Simulation summary

At the HSE06 level, SrCe2O4 in Cc shows a calculated band gap of 3.37 eV.
At the r²SCAN level, Hf2W3Os in R-3m shows a calculated band gap of 0.00 eV.
At the HSE06 level, Bi2O2Se in I4/mmm shows a calculated band gap of 1.13 eV.
According to r²SCAN, HfGaAl2 in I4/mmm has a calculated band gap of 0.00 eV.